Computed values

Calculations on TaNbP₂ (P1, #1) with PBE yield a theoretical band gap of 0.00 eV.

Calculations on YSi2TaO8 (I-4m2) with PBEsol yield a direction-averaged hole mass m_h (harmonic mean) of 2.416 m_e, a Voigt–Reuss–Hill shear modulus of 98.46 GPa, an aggregate Young's modulus Y (VRH) of 256.3 GPa, a C11 of 404.8 GPa and a C12 of 60.30 GPa.

Calculations on FeMoAs₂ (Pmn2₁, #31) (-1.5% biaxial strain in the (100) plane) with PBE yield an a of 3.399 Å, a b-axis lattice constant of 5.722 Å, a unit cell dimension c of 6.248 Å, a mass density of 8.243 g/cc, an average nearest-neighbor distance of 2.455 Å and a minimum first-shell distance around Mo of 2.441 Å.

With PET-OMat-S (machine-learned potential), we obtain for In₅PAs₂Sb₂ (Cm, #8) (remark: without LO-TO splitting) a highest phonon wavenumber at q = 0 (without LO–TO splitting) of 279 cm-1.

With AM05, we obtain for La6ZnInC2 (P4/mmm) a DOS near E_F (about ±0.2 eV) of 1.007 states/eV per atom.

Calculations on antiperovskite Ca₃PbO (+2% uniaxial strain along [110], other dimensions held) with AM05 yield an energy relative to the unstrained structure of 3.265 meV/atom and a tension-positive uniaxial stress of 2.284 GPa.

With SevenNet-l3i5 (machine-learned potential), we obtain for Ge2TiZrO6 (P4/mmm) a C44 of 39.79 GPa, a ν_VRH of 0.337, a longitudinal sound velocity v_l (polycrystalline) of 7.137 km/s, a transverse wave speed c_T in a polycrystalline solid of 3.540 km/s and a Debye temperature from elastic constants of 505.1 K.

Calculations on CoRu₃Si₈ (Pmmm, #47) (on the lattice of CoNi3Si8) with r²SCAN+rVV10 yield a DOS near E_F (about ±0.4 eV) of 0.405 states/eV per atom.

Calculations on Au with AM05 yield a DOS near E_F (about ±0.2 eV) of 0.281 states/eV per atom, an average Fermi velocity of 13.47 10⁵ m/s, a Voigt–Reuss–Hill shear modulus of 25.98 GPa, an aggregate Young's modulus Y (VRH) of 74.24 GPa, a C11 of 193.0 GPa and a C12 of 164.4 GPa. In experiments on it, the shear modulus is 28.5 GPa (polycrystal, hard-drawn), the Young's modulus is 80 GPa (fcc, 293 K), the C11 is 192.9 GPa (single crystal) and the C12 is 166 GPa (single crystal).

With WC, we obtain for Ir₄SiGe (P-6m2, #187) a DOS near E_F (about ±0.2 eV) of 0.485 states/eV per atom.

Calculations on InAlO₃ (P6₃/mmc, #194) (at 3 GPa) with PBE+D3 yield a theoretical band gap of 2.20 eV.

With HSEsol, we obtain for Cd₂SeS (P-4m2, #115) (-0.75% biaxial strain in the (001) plane) a theoretical direct gap E_g,dir of 1.542 eV.

With RPBE, we obtain for MnRhNiPb (F-43m, #216) (remark: without LO-TO splitting) a highest phonon wavenumber at q = 0 (without LO–TO splitting) of 173 cm-1.

Calculations on CaSrO₄ (I422, #97) (+3% uniaxial strain along [001], other dimensions held) with PBEsol (remark: without LO-TO splitting) yield a highest phonon wavenumber at q = 0 (without LO–TO splitting) of 861 cm-1.

Calculations on InGaAsSb (P3m1, #156) with PBE+D3 yield a heat of formation of -0.21 eV per atom.

With PBE, we obtain for a sheet of MnBi2Se4 an electron affinity (EA) of 4.45 eV.

Calculations on tetragonal PbTiO₃ (P4mm, #99) with PBE yield a heat of formation of -2.33 eV per atom. Experiment gives it a formation enthalpy of -1145.2 kJ/mol, or -2.3738 eV/atom (tetragonal, 298 K).

Calculations on Mg3S2Se (P3m1) with LDA yield a heat of formation of -1.42 eV per atom.

With MACE-MPA-0 (machine-learned potential), we obtain for SnHfO₃ (Pm-3m, #221) a Voigt–Reuss–Hill shear modulus of 71.31 GPa, an aggregate Young's modulus Y (VRH) of 187.0 GPa, a C11 of 312.6 GPa, a C12 of 91.59 GPa, a C44 of 52.80 GPa and a ν_VRH of 0.311.

Calculations on SrCuNiAs₂ (I-4m2, #119) (-1.5% uniaxial strain along [100]) with LDA yield a density of states at the Fermi energy of 0.396 states/eV per atom.

Calculations on CuFeSeTe (Pmm2) (-1.6% biaxial strain in the (001) plane) with rev-vdW-DF2 (remark: doubtful) yield a DOS near E_F (about ±0.4 eV) of 0.442 states/eV per atom.

Calculations on AlBNP (P3m1, #156) with PBE yield a direction-averaged hole mass m_h (harmonic mean) of 0.396 m_e.

With PBE, we obtain for Hf₂GeSiO₈ (I-4, #82) (+1.5% biaxial strain in the (110) plane) (remark: doubtful) an energy relative to the unstrained structure of 4.898 meV/atom.

With r2SCAN, we obtain for Mn₂CuAl (Pmmm, #47) (+2.25% shear strain between [010] and [100]) a DOS near E_F (about ±0.2 eV) of 0.608 states/eV per atom, an average Fermi velocity of 3.726 10⁵ m/s, a spin polarization ratio near the Fermi energy of -53.21 % and a largest single-site spin moment (m_max) of 3.255 μB.